Computed values

Within DFT (PBE), CoNi3 [P63/mmc] is found to have a formation enthalpy of 0.02 eV/atom.